In the lab, GeNi2 (P63/mmc) shows a = 3.934, c = 5.056 Å (B8_1). Within DFT-PBEsol, GeNi2 in P63/mmc is found to have a density of 9.200 g/cm³, a mean distance to the nearest neighbour of 2.365 Å, a lattice constant a of 3.974 Å, a lattice constant c of 5.014 Å and a mean distance from the Ge site to its 11 nearest neighbours of 2.508 Å.
Within DFT-PBE, CrMoN2 in Pnnm (remark: doubtful: the cells may differ in a second way, such as a distortion that only some of them made, so their differences needn't come from the stated change) is found to have a density of 7.956 g/cm³ and a mean distance to the nearest neighbour of 2.086 Å.
In the lab, AlLiO2 (phase not stated) at ambient pressure shows a density of 2.55 g/cm³. AlLiO2 in I4/mmm (at 8 GPa) was studied in r2SCAN+D3(BJ), where its density equals 2.787 g/cm³, its mean distance to the nearest neighbour equals 1.792 Å and its mean distance from the Li site to its 4 nearest neighbours equals 1.792 Å.
In experiments on La (dhcp, P63/mmc), the density is 6.146 g/cm³ (297 K). Within DFT-PBEsol, La in I4/mmm is found to have a density of 6.824 g/cm³, a mean distance to the nearest neighbour of 3.553 Å, a lattice constant a of 4.331 Å, a lattice constant c of 3.604 Å and a mean distance from the La site to its 10 nearest neighbours of 3.563 Å.
Within DFT-PBE, K2NbO6Ta in P4/mmm is found to have a density of 5.696 g/cm³, a mean distance to the nearest neighbour of 2.180 Å, a lattice constant a of 5.695 Å, a lattice constant c of 4.027 Å and a mean distance from the K site to its 8 nearest neighbours of 2.848 Å.
In the lab, Ti (fcc, Fm-3m) shows a = 4.02 Å (film, nanostructure, nanocrystalline, initial growth stage, ion-beam sputtered). In the lab, Ti (α, hcp, P63/mmc) shows a density of 4.507 g/cm³. Within DFT-PBE, Ti in Fm-3m is found to have a density of 4.595 g/cm³, a mean distance to the nearest neighbour of 2.903 Å, a lattice constant a of 4.105 Å and a mean distance from the Ti site to its 12 nearest neighbours of 2.903 Å.
Within DFT (LDA), BaLaZr2O6 in Fm-3m is found to have a density of 6.577 g/cm³, a mean distance to the nearest neighbour of 2.232 Å, a lattice constant a of 8.243 Å and a mean distance from the Zr site to its 6 nearest neighbours of 2.061 Å.
CoIrRu2Si8 in R-3m was studied in DFT-PBE, where its density equals 6.395 g/cm³, its mean distance to the nearest neighbour equals 2.398 Å, its lattice constant a equals 3.856 Å, its lattice constant c equals 41.01 Å and its mean distance from the Ir site to its 8 nearest neighbours equals 2.478 Å.
Within DFT-PBEsol, NiSn4 in Ccce is found to have a density of 7.981 g/cm³, a mean distance to the nearest neighbour of 2.690 Å, a lattice constant a of 6.248 Å, a lattice constant b of 11.39 Å, a lattice constant c of 6.239 Å and a mean distance from the Ni site to its 8 nearest neighbours of 2.699 Å.
Experimentally, CoPt (phase not stated) has a density of 15.7 g/cm³ (X-ray density). Within DFT-PBEsol, CoPt in Pm-3m is found to have a density of 16.15 g/cm³, a mean distance to the nearest neighbour of 2.570 Å, a lattice constant a of 2.967 Å and a mean distance from the Pt site to its 8 nearest neighbours of 2.570 Å.
ordered AlP0.5Sb0.5 in R3m was studied in DFT-PBE, where its density equals 3.396 g/cm³ and its mean distance to the nearest neighbour equals 2.468 Å.
Within DFT-PBE, BiNi3Sn in P-6m2 is found to have a density of 10.01 g/cm³, a mean distance to the nearest neighbour of 2.523 Å, a lattice constant a of 4.313 Å, a lattice constant c of 5.187 Å and a mean distance from the Sn site to its 8 nearest neighbours of 2.742 Å.